DFT results

| formula | space group | method | remark | result |
|---|---|---|---|---|
| SrP2PtO6 | No. 166 | DFT-PBEsol | doubtful | reciprocal of the direction-averaged inverse hole effective mass 2.119 m0 |
| Pt2NiCo2 | No. 160 | DFT (r2SCAN) | - | crystallographic density Dx 14.40 g cm⁻³; mean nearest-neighbor separation 2.494 Å; a-axis lattice constant 4.182 Å; lattice constant c 12.95 Å; Pt-site bond length averaged over the 14 nearest neighbours 2.742 Å |